Computed values

With scalar-relativistic LDA, we obtain for the isolated neutral Ag–Tl diatomic system (pair energy minus the sum of the isolated-atom energies, lowest state found) (remark: not checked against measurements) an interaction energy (0.9 Å apart) of 496.0 eV, an interaction energy (1 Å apart) of 316.5 eV and an interaction energy (1.1 Å apart) of 204.4 eV.
With scalar-relativistic LDA, we obtain for an isolated pair of neutral Li and Mn atoms (lowest electronic state found, relative to the separate atoms) (remark: not checked against measurements) an interaction energy (0.07 Å apart) of 9423.9 eV, an interaction energy (0.1 Å apart) of 5557.5 eV, an interaction energy (0.125 Å apart) of 3908.7 eV, an interaction energy (0.15 Å apart) of 2887.7 eV, an interaction energy (0.2 Å apart) of 1710.1 eV and an interaction energy (0.25 Å apart) of 1073.0 eV.
Calculations on the isolated neutral Xe–La diatomic system (pair energy minus the sum of the isolated-atom energies, lowest state found) with scalar-relativistic CCSD(T) (remark: not checked against measurements) yield an interaction energy (0.9 Å apart) of 530.7 eV, an interaction energy (1 Å apart) of 354.8 eV, an interaction energy (1.2 Å apart) of 176.7 eV, an interaction energy (1.3 Å apart) of 128.2 eV, an interaction energy (1.5 Å apart) of 68.99 eV and an interaction energy (1.6 Å apart) of 49.85 eV.
Calculations on the isolated neutral Co–Hf diatomic system (pair energy minus the sum of the isolated-atom energies, lowest state found) with scalar-relativistic MP2 (remark: not checked against measurements; lacks spin-orbit coupling, which matters here; less sure, as one determinant describes the pair poorly; far from CCSD(T), as second order isn't enough) yield an interaction energy (1.2 Å apart) of 35.54 eV, an interaction energy (1.8 Å apart) of -5.776 eV and an interaction energy (2 Å apart) of -6.731 eV.
With scalar-relativistic MP2, we obtain for the isolated neutral La–Tl diatomic system (pair energy minus the sum of the isolated-atom energies, lowest state found) (remark: not checked against measurements; lacks spin-orbit coupling, which matters here) an interaction energy (1.2 Å apart) of 157.7 eV, an interaction energy (1.3 Å apart) of 105.9 eV, an interaction energy (1.4 Å apart) of 72.39 eV, an interaction energy (1.5 Å apart) of 49.94 eV, an interaction energy (1.6 Å apart) of 34.54 eV and an interaction energy (1.8 Å apart) of 16.24 eV.
Calculations on the isolated neutral H–Mo diatomic system (pair energy minus the sum of the isolated-atom energies, lowest state found) with scalar-relativistic MP2 (remark: not checked against measurements) yield an interaction energy (1.3 Å apart) of -0.471 eV and an interaction energy (1.4 Å apart) of -1.380 eV.
Calculations on the isolated neutral Ga–Sn diatomic system (pair energy minus the sum of the isolated-atom energies, lowest state found) with scalar-relativistic ωB97M-V (remark: not checked against measurements) yield an interaction energy (1.3 Å apart) of 43.58 eV, an interaction energy (1.4 Å apart) of 28.16 eV, an interaction energy (1.5 Å apart) of 18.18 eV, an interaction energy (1.6 Å apart) of 11.59 eV, an interaction energy (1.8 Å apart) of 4.229 eV and an interaction energy (2 Å apart) of 0.940 eV.
Calculations on the isolated neutral Ne–Cu diatomic system (pair energy minus the sum of the isolated-atom energies, lowest state found) with scalar-relativistic ωB97M-V (remark: not checked against measurements) yield an interaction energy (0.15 Å apart) of 9821.8 eV, an interaction energy (0.2 Å apart) of 5586.9 eV, an interaction energy (0.25 Å apart) of 3527.9 eV, an interaction energy (0.3 Å apart) of 2372.0 eV, an interaction energy (0.35 Å apart) of 1593.0 eV and an interaction energy (0.4 Å apart) of 1094.1 eV.
With scalar-relativistic CCSD(T), we obtain for the isolated neutral H–La diatomic system (pair energy minus the sum of the isolated-atom energies, lowest state found) (remark: not checked against measurements) an interaction energy (0.05 Å apart) of 10549.4 eV, an interaction energy (0.07 Å apart) of 6580.0 eV, an interaction energy (0.15 Å apart) of 1947.9 eV, an interaction energy (0.2 Å apart) of 1165.8 eV, an interaction energy (0.25 Å apart) of 748.0 eV and an interaction energy (0.3 Å apart) of 501.1 eV.
With scalar-relativistic r²SCAN, we obtain for the isolated neutral H–Rh diatomic system (pair energy minus the sum of the isolated-atom energies, lowest state found) (remark: not checked against measurements) an interaction energy (0.6 Å apart) of 56.76 eV, an interaction energy (0.7 Å apart) of 30.81 eV, an interaction energy (0.8 Å apart) of 16.51 eV, an interaction energy (0.9 Å apart) of 8.257 eV, an interaction energy (1 Å apart) of 3.340 eV and an interaction energy (1.1 Å apart) of 0.387 eV.
Calculations on the isolated neutral Fe–In diatomic system (pair energy minus the sum of the isolated-atom energies, lowest state found) with scalar-relativistic r²SCAN (remark: not checked against measurements) yield an interaction energy (2.2 Å apart) of -1.052 eV and an interaction energy (2.4 Å apart) of -1.628 eV.
With scalar-relativistic r²SCAN, we obtain for an isolated pair of neutral Cd and Ta atoms (lowest electronic state found, relative to the separate atoms) (remark: not checked against measurements) an interaction energy (0.9 Å apart) of 414.1 eV and an interaction energy (1 Å apart) of 256.6 eV.
With scalar-relativistic CCSD(T), we obtain for the isolated neutral N–Ru diatomic system (pair energy minus the sum of the isolated-atom energies, lowest state found) (remark: not checked against measurements) an interaction energy (0.45 Å apart) of 848.1 eV, an interaction energy (0.5 Å apart) of 629.9 eV, an interaction energy (0.6 Å apart) of 352.8 eV, an interaction energy (0.7 Å apart) of 192.2 eV, an interaction energy (0.8 Å apart) of 103.0 eV and an interaction energy (0.9 Å apart) of 54.35 eV.
With scalar-relativistic r²SCAN, we obtain for an isolated pair of neutral Ar and Nb atoms (lowest electronic state found, relative to the separate atoms) (remark: not checked against measurements) an interaction energy (2 Å apart) of 2.257 eV, an interaction energy (2.2 Å apart) of 0.807 eV, an interaction energy (2.4 Å apart) of 0.226 eV, an interaction energy (2.6 Å apart) of 0.022 eV and an interaction energy (2.8 Å apart) of -0.035 eV.
Calculations on the isolated neutral Ca–Co diatomic system (pair energy minus the sum of the isolated-atom energies, lowest state found) with scalar-relativistic CCSD(T) (remark: not checked against measurements) yield an interaction energy (0.5 Å apart) of 1021.2 eV, an interaction energy (0.6 Å apart) of 536.2 eV, an interaction energy (0.7 Å apart) of 288.9 eV, an interaction energy (0.8 Å apart) of 164.1 eV, an interaction energy (0.9 Å apart) of 97.66 eV and an interaction energy (1 Å apart) of 59.67 eV.
With scalar-relativistic CCSD(T), we obtain for an isolated pair of neutral Na and Si atoms (lowest electronic state found, relative to the separate atoms) (remark: not checked against measurements) an interaction energy (1.4 Å apart) of 9.769 eV, an interaction energy (1.5 Å apart) of 7.133 eV, an interaction energy (1.6 Å apart) of 5.066 eV, an interaction energy (1.8 Å apart) of 2.101 eV, an interaction energy (2 Å apart) of 0.292 eV and an interaction energy (2.2 Å apart) of -0.707 eV.
Calculations on the isolated neutral Li–Tl diatomic system (pair energy minus the sum of the isolated-atom energies, lowest state found) with scalar-relativistic PBE0 (remark: not checked against measurements; lacks spin-orbit coupling, which matters here) yield an interaction energy (0.7 Å apart) of 150.4 eV, an interaction energy (0.8 Å apart) of 95.69 eV, an interaction energy (0.9 Å apart) of 61.70 eV, an interaction energy (1 Å apart) of 40.38 eV, an interaction energy (1.1 Å apart) of 26.91 eV and an interaction energy (1.2 Å apart) of 18.23 eV.
Calculations on the isolated neutral Rb–Sn diatomic system (pair energy minus the sum of the isolated-atom energies, lowest state found) with scalar-relativistic r²SCAN (remark: not checked against measurements) yield an interaction energy (0.7 Å apart) of 938.1 eV, an interaction energy (0.8 Å apart) of 570.3 eV, an interaction energy (0.9 Å apart) of 352.8 eV, an interaction energy (1 Å apart) of 226.6 eV, an interaction energy (1.1 Å apart) of 150.8 eV and an interaction energy (1.2 Å apart) of 103.0 eV.
Calculations on an isolated pair of neutral Xe and Ba atoms (lowest electronic state found, relative to the separate atoms) with scalar-relativistic PBE0 (remark: not checked against measurements) yield an interaction energy (1.4 Å apart) of 94.88 eV, an interaction energy (1.5 Å apart) of 70.01 eV, an interaction energy (1.6 Å apart) of 51.99 eV, an interaction energy (1.8 Å apart) of 27.93 eV, an interaction energy (2 Å apart) of 14.95 eV and an interaction energy (2.2 Å apart) of 8.031 eV.
With scalar-relativistic Hartree-Fock, we obtain for an isolated pair of neutral Pd and Pt atoms (lowest electronic state found, relative to the separate atoms) (remark: not checked against measurements) an interaction energy (0.4 Å apart) of 8030.2 eV, an interaction energy (0.45 Å apart) of 5567.7 eV, an interaction energy (0.5 Å apart) of 3969.5 eV, an interaction energy (0.6 Å apart) of 2172.7 eV, an interaction energy (0.7 Å apart) of 1248.8 eV and an interaction energy (0.8 Å apart) of 727.6 eV.
Calculations on the isolated neutral Ca–Cr diatomic system (pair energy minus the sum of the isolated-atom energies, lowest state found) with scalar-relativistic LDA (remark: not checked against measurements) yield an interaction energy (1.1 Å apart) of 41.97 eV, an interaction energy (1.2 Å apart) of 26.18 eV, an interaction energy (1.3 Å apart) of 16.01 eV, an interaction energy (1.4 Å apart) of 9.582 eV, an interaction energy (1.5 Å apart) of 5.674 eV and an interaction energy (1.6 Å apart) of 3.427 eV.
With scalar-relativistic LDA, we obtain for an isolated pair of neutral Ne and Pb atoms (lowest electronic state found, relative to the separate atoms) (remark: not checked against measurements; lacks spin-orbit coupling, which matters here) an interaction energy (1.5 Å apart) of 11.28 eV, an interaction energy (1.6 Å apart) of 7.247 eV, an interaction energy (1.8 Å apart) of 2.946 eV, an interaction energy (2 Å apart) of 1.122 eV, an interaction energy (2.2 Å apart) of 0.356 eV and an interaction energy (2.4 Å apart) of 0.051 eV.
With scalar-relativistic CCSD(T), we obtain for the isolated neutral Ga–W diatomic system (pair energy minus the sum of the isolated-atom energies, lowest state found) (remark: not checked against measurements; lacks spin-orbit coupling, which matters here) an interaction energy (1 Å apart) of 169.7 eV, an interaction energy (1.1 Å apart) of 107.3 eV, an interaction energy (1.2 Å apart) of 68.42 eV, an interaction energy (1.3 Å apart) of 43.88 eV, an interaction energy (1.4 Å apart) of 28.21 eV and an interaction energy (1.5 Å apart) of 18.05 eV.
With scalar-relativistic PBE0, we obtain for the isolated neutral Ca–Hg diatomic system (pair energy minus the sum of the isolated-atom energies, lowest state found) (remark: not checked against measurements) an interaction energy (1.3 Å apart) of 51.51 eV, an interaction energy (1.4 Å apart) of 35.71 eV, an interaction energy (1.5 Å apart) of 25.19 eV, an interaction energy (1.6 Å apart) of 18.10 eV, an interaction energy (1.8 Å apart) of 9.527 eV and an interaction energy (2 Å apart) of 5.175 eV.
Calculations on the isolated neutral Li–Pb diatomic system (pair energy minus the sum of the isolated-atom energies, lowest state found) with scalar-relativistic r²SCAN (remark: not checked against measurements; lacks spin-orbit coupling, which matters here) yield an interaction energy (0.7 Å apart) of 157.5 eV, an interaction energy (0.8 Å apart) of 100.0 eV, an interaction energy (0.9 Å apart) of 64.33 eV, an interaction energy (1 Å apart) of 42.10 eV, an interaction energy (1.1 Å apart) of 28.08 eV and an interaction energy (1.2 Å apart) of 19.06 eV.
Calculations on the isolated neutral Pd–La diatomic system (pair energy minus the sum of the isolated-atom energies, lowest state found) with scalar-relativistic PBE0 (remark: not checked against measurements) yield an interaction energy (0.8 Å apart) of 687.0 eV, an interaction energy (0.9 Å apart) of 426.4 eV, an interaction energy (1 Å apart) of 261.3 eV, an interaction energy (1.1 Å apart) of 159.6 eV, an interaction energy (1.2 Å apart) of 97.70 eV and an interaction energy (1.3 Å apart) of 59.75 eV.
Calculations on the isolated neutral Sc–Ga diatomic system (pair energy minus the sum of the isolated-atom energies, lowest state found) with scalar-relativistic r²SCAN (remark: not checked against measurements) yield an interaction energy (0.5 Å apart) of 1164.9 eV, an interaction energy (0.6 Å apart) of 621.2 eV, an interaction energy (0.7 Å apart) of 361.9 eV, an interaction energy (0.8 Å apart) of 225.9 eV, an interaction energy (0.9 Å apart) of 146.4 eV and an interaction energy (1 Å apart) of 95.94 eV.
Calculations on the isolated neutral O–Nb diatomic system (pair energy minus the sum of the isolated-atom energies, lowest state found) with scalar-relativistic PBE0 (remark: not checked against measurements) yield an interaction energy (0.15 Å apart) of 10766.9 eV, an interaction energy (0.2 Å apart) of 6333.6 eV, an interaction energy (0.25 Å apart) of 4000.1 eV, an interaction energy (0.3 Å apart) of 2620.8 eV, an interaction energy (0.35 Å apart) of 1780.1 eV and an interaction energy (0.4 Å apart) of 1252.3 eV.
With scalar-relativistic Hartree-Fock, we obtain for a free pair of neutral hydrogen atoms (pair energy minus the sum of the isolated-atom energies, lowest state found) (remark: not checked against measurements) an interaction energy (0.05 Å apart) of 238.1 eV, an interaction energy (0.07 Å apart) of 156.4 eV, an interaction energy (0.1 Å apart) of 95.84 eV, an interaction energy (0.125 Å apart) of 68.12 eV, an interaction energy (0.15 Å apart) of 50.06 eV and an interaction energy (0.2 Å apart) of 28.46 eV.
Calculations on the isolated neutral Kr–Au diatomic system (pair energy minus the sum of the isolated-atom energies, lowest state found) with scalar-relativistic PBE0 (remark: not checked against measurements) yield an interaction energy (1.4 Å apart) of 41.42 eV, an interaction energy (1.5 Å apart) of 27.13 eV, an interaction energy (1.6 Å apart) of 17.74 eV, an interaction energy (1.8 Å apart) of 7.526 eV, an interaction energy (2 Å apart) of 3.178 eV and an interaction energy (2.2 Å apart) of 1.359 eV.
With scalar-relativistic PBE0, we obtain for the isolated neutral F–W diatomic system (pair energy minus the sum of the isolated-atom energies, lowest state found) (remark: not checked against measurements; lacks spin-orbit coupling, which matters here) an interaction energy (0.8 Å apart) of 163.8 eV, an interaction energy (0.9 Å apart) of 95.33 eV, an interaction energy (1 Å apart) of 55.29 eV, an interaction energy (1.1 Å apart) of 31.18 eV, an interaction energy (1.2 Å apart) of 16.33 eV and an interaction energy (1.3 Å apart) of 7.254 eV.
With scalar-relativistic PBE0, we obtain for the isolated neutral Sr–I diatomic system (pair energy minus the sum of the isolated-atom energies, lowest state found) (remark: not checked against measurements) an interaction energy (1.4 Å apart) of 62.67 eV, an interaction energy (1.5 Å apart) of 44.94 eV, an interaction energy (1.6 Å apart) of 31.93 eV, an interaction energy (1.8 Å apart) of 15.24 eV, an interaction energy (2 Å apart) of 6.086 eV and an interaction energy (2.2 Å apart) of 1.141 eV.